First-principles data

[harmonic transition-state theory on r2SCAN+rVV10//rev-vdW-DF2] elementary step MoH(CO)2* + * → MoH(CO)* + CO* on Mo(110) (remark: the same calculation in rev-vdW-DF2 missed its lab check on barriers): log10 of the forward rate constant in s⁻¹ (200 °C) = 7.6, log10 of the forward rate constant in s⁻¹ (300 °C) = 8.6, log10 of the forward rate constant in s⁻¹ (400 °C) = 9.3, log10 of the backward rate constant in s⁻¹ (300 °C, per site at unit coverages) = 11.0
[harmonic transition-state theory on RPBE//rev-vdW-DF2] the reaction Ru(cyclo[CCH2CH2CHCHCH2CH2CH])(CH2CHCH2)2* → Ru(CH2CHCH2)2* + cyclo[CCH2CH2CHCHCH2CH2CH]* on Ru(0001) (remark: the barrier may be far too high, as the path may not begin at the reactant's lowest pose): log10 of the forward rate constant in s⁻¹ (200 °C) = 4.6, log10 of the forward rate constant in s⁻¹ (300 °C) = 6.1, log10 of the forward rate constant in s⁻¹ (400 °C) = 7.2, log10 of the backward rate constant in s⁻¹ (300 °C, per site at unit coverages) = 0.6